DFT results

* lithium vanadium oxide LiVO3 (C2/m): r²SCAN+rVV10 rigidity modulus 22 GPa, E-modulus 57 GPa
* strontium praseodymium vanadium oxide SrPrVO4 (I4mm): r²SCAN+U (remark: 4f levels left out) calculated lowest direct bandgap 0.71 eV
* H1 I3 Mo3 S1 (C2/m): DFT (r2SCAN) density ρ 6.04 g/cm³, energy above the lowest-energy combination of other phases 66 meV/atom, cohesive energy (E_coh) 3.66 eV atom⁻¹
* Cl1 Eu2 H3 (P-3m1): DFT (r2SCAN) bulk modulus B 44 GPa